Calculated properties

Q: What does r2SCAN give for Ca2CuH3 (Immm)?
A: The formation enthalpy is -0.37 eV per atom.

Task: estimate the LDA result for Cs$_{2}$Sn$_{2}$O$_{3}$ (R$\bar{3}$m).
Answer: calculated E$_{g}$^dir 0.69 eV

Task: estimate the HSE06 result for Na$_{5}$(CN$_{2}$)$_{2}$(N$_{3}$) (Cm).
Answer: calculated E$_{g}$^dir 4.42 eV

Q: What does r2SCAN give for Si$_{12}$O$_{23}$ (C2)?
A: The effective mass of electrons is 0.86 m_e.

Q: What does r²SCAN+rVV10 give for InSnBr$_{3}$ (Cmcm)?
A: The average volume per atom is 32.7 Å³/atom.

Q: What does r²SCAN+rVV10 give for MoO$_{3}$ (molybdic oxide) (P31c)?
A: The formation enthalpy is -2.06 eV per atom.
As measured, MoO3 (orthorhombic, Pnma) has a formation enthalpy of -1.93 eV/atom (298 K).

Task: estimate the r2SCAN result for HfMnB$_{4}$ (Cmmm).
Answer: average volume per atom 8.8 Å³/atom

Task: estimate the a learned potential, at 300 K with vibrations, on a structure that the potential relaxed and DFT didn't result for Zr$_{5}$CSb$_{3}$ (P6$_{3}$/mcm).
Answer: mean atomic volume at T = 300 K from a machine-learned force field with lattice vibrations 19.60 Å³/atom

Task: estimate the r²SCAN, for the best-conducting or the mean polarisation result for Ca$_{4}$Mg$_{3}$Hg (Im$\bar{3}$m).
Answer: lowest plasmon energy for the most conductive or the average polarisation 9.66 eV

Task: estimate the r2SCAN result for NaZrRuH6 (F-43m).
Answer: mass density 4.76 g/cm³, decomposition energy (negative if stable) 50 meV/atom, cohesive energy 3.33 eV per atom and total density of states (TDOS) at E$_{F}$ 0.40 per eV per atom

Q: What does r2SCAN give for monazite-type bismuth(III) phosphate (P2$_{1}$/c) (temperature: 300)?
A: The largest eigenvalue of κ$_{lat}$ (r2SCAN, phonon BTE, T = 300 K) is 1.78 W m-1 K-1, the r2SCAN-BTE orientationally averaged lattice thermal conductivity at 300 K in the isotopically pure limit is 1.46 W m-1 K-1, the 4-phonon to total scattering rate ratio for heat-carrying modes (phonon BTE, r2SCAN, 300 K) is 14 % and the cutoff MFP giving half of the total lattice thermal conductivity at 300 K by the BTE with the r2SCAN meta-GGA is 3.0 nm.

Q: What does r2SCAN give for orthorhombic potassium cadmium fluoride?
A: The magnetic moment is 0.00 μB per atom.

Q: What does r2SCAN give for Ti$_{5}$Si$_{3}$N (P6$_{3}$/mcm)?
A: The average volume per atom is 13.6 Å³/atom.

Q: What does vdW-DF-cx give for BiBr$_{2}$F (Immm)?
A: The magnetic moment is 0.00 μB per atom.

Task: estimate the HSE06 result for NaAcTe$_{2}$ (R$\bar{3}$m).
Answer: magnetic moment 0.00 μB per atom

Task: estimate the PBE result for CsRbAu2Cd (Imm2).
Answer: average volume per atom 34.0 Å³/atom

Task: estimate the LDA result for MgAlSb (I4/mmm).
Answer: formation enthalpy -0.09 eV per atom

Task: estimate the r²SCAN+rVV10 result for La$_{2}$CdSe$_{4}$ (I$\bar{4}$2d).
Answer: calculated energy band gap 1.62 eV

Q: What does r2SCAN give for LiMnS$_{2}$ (Pmmn)?
A: The calculated E$_{g}$^dir is 0.26 eV.

Q: What does r2SCAN give for Ti4Nb2O7 (I4/mmm)?
A: The average volume per atom is 10.9 Å³/atom.

Task: estimate the r²SCAN+rVV10 result for WOClF (Immm).
Answer: formation enthalpy -1.98 eV per atom

Q: What does r²SCAN+rVV10 give for BaInBi (P-3m1)?
A: The average volume per atom is 37.2 Å³/atom.

Q: What does r²SCAN+rVV10 give for PbTmBiS$_{4}$ (Pnma) (temperature: 300)?
A: The largest eigenvalue of κ$_{lat}$ (r2SCAN, phonon BTE, T = 300 K) is 1.54 W m-1 K-1, the r2SCAN-BTE orientationally averaged lattice thermal conductivity at 300 K in the isotopically pure limit is 1.01 W m-1 K-1, the 4-phonon to total scattering rate ratio for heat-carrying modes (phonon BTE, r2SCAN, 300 K) is 15 % and the cutoff MFP giving half of the total lattice thermal conductivity at 300 K by the BTE with the r2SCAN meta-GGA is 14.0 nm.

Q: What does r2SCAN give for NaReN$_{2}$ (P$\bar{6}$m2)?
A: The mass density is 9.39 g/cm³, the decomposition energy (negative if stable) is 12 meV/atom and the cohesive energy is 5.03 eV per atom.